Calculations on a neutral In vacancy in Pd2In3 in P-3m1 (site 2d at 1/3 2/3 0.64, In-rich) with r²SCAN yield a defect formation energy of 1.67 eV. With r²SCAN+U, we obtain for a neutral Bi vacancy (V_Bi) in triclinic bismuth nickel oxide (2i site at (0.01, 0.45, 0.23), Bi-rich conditions) a defect formation energy of 6.05 eV. With r²SCAN+rVV10, we obtain for a neutral Sb vacancy in InGa2Sb3 in Cc (site 4a at 0.37 0.41 0.11, Sb-rich) a defect formation energy of 2.62 eV. With r²SCAN, we obtain for a neutral Fe vacancy (V_Fe) in kagome Sn2Fe3 (Fe-rich limit) a defect formation energy of 0.70 eV. With r²SCAN+U, we obtain for a neutral O vacancy in SrMnIrO6 in P312 (O-rich) a defect formation energy of 2.62 eV. With r²SCAN+rVV10, we obtain for a neutral Sn vacancy (V_Sn) in SnPbTe2 in R-3m, rhombohedral (Sn-rich limit) a defect formation energy of 0.70 eV. With r²SCAN, we obtain for a neutral Pd vacancy in La2PdZn3 in Pmm2 (Pd-rich) a defect formation energy of 2.10 eV. Calculations on a neutral Y vacancy (V_Y) in Heusler InAu2Y (Y-rich limit) with r²SCAN yield a defect formation energy of 2.86 eV. Calculations on a neutral Zn vacancy (V_Zn) in ordered Mg0.9375Zn0.0625O in P4/mmm, tetragonal (Zn-rich limit) with r²SCAN yield a defect formation energy of 5.97 eV. With r²SCAN, we obtain for a neutral P vacancy (V_P) in magnesium metaphosphate in C2/c, monoclinic (Wyckoff position 8f (0.2, 0.01, 0.7), in the P-rich limit) a defect formation energy of 11.47 eV. Calculations on a neutral Cu vacancy (V_Cu) in CuTi2 in I4/mmm, tetragonal (Cu-rich limit) with r²SCAN yield a defect formation energy of 1.27 eV. Calculations on a neutral S vacancy (V_S) in ordered Mg0.25Zn0.75S in Pm, monoclinic (1b site (0.13, 0.5, 0.18), under S-rich conditions) with r²SCAN yield a defect formation energy of 3.98 eV. With r²SCAN, we obtain for a neutral S vacancy (V_S) in BeCu2GeS4 in I-42m, tetragonal (S-rich limit) a defect formation energy of 2.29 eV. Calculations on a neutral Te vacancy in tetradymite-type Sb2Te2Se in R-3m (Te-rich) with r²SCAN+rVV10 yield a defect formation energy of 1.66 eV. With r²SCAN, we obtain for a neutral Fe vacancy (V_Fe) in MnFe2Si in Fm-3m, cubic (Fe-rich limit) a defect formation energy of 0.80 eV. With r²SCAN, we obtain for a neutral H vacancy (V_H) in MgRb3H5 in I4/mcm, tetragonal (4c site (0, 0, 0), under H-rich conditions) a defect formation energy of 1.05 eV.